1. bare Co(0001) surface, ordered monolayer of the amine C6H7N (R-NH2 → RNH2*, R = phenyl), 1-molecule cell, 3.17 molecules/nm²: r²SCAN+rVV10 on rev-vdW-DF2 geometries (remark: not checked against measurements; uncertain by about 0.2 μB) change in the ferromagnetic slab's spin moment on coating 0.0 μB per molecule